formula & space group & functional & Na quadrupolar coupling constant C_Q (absolute value) [MHz] & highest nuclear quadrupole resonance frequency of sodium [MHz] & V_zz(Co) [×10²¹ V/m²] & asymmetry parameter η of the Co EFG tensor & Co quadrupolar coupling constant C_Q (absolute value) [MHz] & highest nuclear quadrupole resonance frequency of cobalt [MHz] \\
\hline
tetragonal KNa2CoO4 & I-42m & r2SCAN+U & 4.03 & 2.02 & 0.081 & 0.00 & 0.822 & 0.176 \\